Calculated properties

compound, symmetry, theory, highest spin magnetic moment among all atomic sites [μB], experimental value
tetragonal LaVO4, I41/amd, PBE+U, 0.000, -
MnBaPSb, "I4/mmm, no. 139", PBE, 3.884, -
Ni₁₁MgO₁₆, "C222, no. 21", r²SCAN, 1.620, -
corundum-type V2O3, R-3c, HSE06, 1.468, ordered moment 1.2 μB (for V)